Simulation summary

Ba2TaO4 (I4/mmm), at 2 GPa by r2SCAN => average volume per atom 15.8 Å³ per atom
ScAl3 (R-3m) by revTPSS => average volume per atom 16.9 Å³ per atom
InGaAl2P4 (R3m) by PBEsol => average volume per atom 21.5 Å³ per atom
NbGe2 (I4/mmm) by HSE06 => average volume per atom 16.1 Å³ per atom
Mn4Zn3GaSi4 (Amm2) by r2SCAN => average volume per atom 13.8 Å³ per atom
SrHgF4 (P4/mmm), 1 + 1 superlattice by r2SCAN => average volume per atom 15.3 Å³ per atom
Hf3NbCN3 (Pm-3m) by r2SCAN => average volume per atom 11.5 Å³ per atom
Ga3P2As (I-4m2), -2% biaxial strain in the (001) plane by PET-OMat-S (machine-learned potential) => average volume per atom 21.3 Å³ per atom